{"compound": "(11-28) twin GB in TaN (WC prototype)", "method": "PBEsol + Landauer transport", "remark": "the same calculation in r2SCAN missed its lab check on pure metals' clean boundaries; sensitive to the cell, as the crystal has few channels", "areal resistance [fΩ m²]": 54.8, "1 − T̄ (T̄ = mean electron transmission probability) [%]": 64.2, "Landauer conductance per unit area [×10¹⁵ S/m²]": 0.01172}